Simulation summary

## tetragonal MnPtAu2 (P4/mmm, tetragonal)
LDA results
remark: not the ground state
computed energy gap: 0.0 eV

## triclinic Hf2ZrSnS8 (P-1, triclinic), atomic ordering with C2/m symmetry
LDA results
computed energy gap: 0.5 eV

## NaAg2AlF6 (Fm-3m)
rSCAN results
computed energy gap: 2.8 eV

## orthorhombic BaSrZr2O6 (Amm2, orthorhombic), ε_biax = +2% in the (100) plane, all other strains zero
PBEsol results
computed energy gap: 3.2 eV

## NaBeSb (P4/nmm)
HSE06 results
computed energy gap: 1.0 eV

## trigonal Hg3Be5S7Se (P3m1, trigonal)
r²SCAN results
computed energy gap: 0.6 eV

## rhombohedral indium gallium zinc oxide (R3m, rhombohedral), biaxially strained by +3% in the (11-20) plane
DSH results
computed energy gap: 3.7 eV
observed: unstrained InGaZnO4 (R-3m): band gap 3.5 eV (single crystal)

## tetragonal AgPbOBr (P4/nmm, tetragonal), under an applied pressure of 4 GPa
HSE06 results
computed energy gap: 1.6 eV

## BaCd2 (Imma)
PBEsol results
computed energy gap: 0.0 eV

## tetragonal Ru12Al2Ga (I4/m, tetragonal)
PBEsol+DMFT results
computed energy gap: 0.0 eV

## tetragonal Fe2NiPd (P4/nmm, tetragonal)
GAM results
computed energy gap: 0.0 eV

## rhombohedral LiBrI6 (R-3m, rhombohedral)
WC results
computed energy gap: 0.6 eV